Crystal, Space group, System, Theory, Remark, Result
LaRhC2, No. 76, "neutral native rhodium interstitial, 32-atom cell, chemical potentials of the pure elements", HSE06, doubtful: it includes the strain energy of another functional's geometry, energy of formation 1.4 eV
PdNi3In6, P3m1, "(11-20) surface, 8.8 Å film", r2SCAN, doubtful, density of electronic states g(E) within roughly 0.2 eV on either side of the Fermi level 0.418 states/eV per atom
Hf4NiSi, No. 124, "(101) facet, 8.0-Å-thick slab", HSE06, doubtful: it includes the strain energy of another functional's geometry, surface energy 2.1 J/m2
Cs2GeAs2, No. 72, "tellurium replacing arsenic, sublattice concentration 1/12", r2SCAN, -, net magnetic moment of the simulation cell (spin only) 1 μ_B; largest on-site spin moment 0.114 μ_B
In2S3, No. 167, "rhenium replacing indium, sublattice concentration 1/12", BLYP, doubtful: it includes the strain energy of another functional's geometry, energy of substitution 1.1 eV
Nb3Au, No. 223, -, HSE06, -, density of electronic states g(E) within roughly 0.4 eV on either side of the Fermi level 1.030 states/eV per atom
Cs2MoBr6, No. 225, -, PBEsol+DMFT, -, largest screened d-shell local moment in the paramagnetic phase 1.916 μ_B; largest instantaneous d-electron local moment 2.344 μ_B
Ti10AlGa, C2/m, -, PET-OMat-S (machine-learned potential), -, compression modulus 105 GPa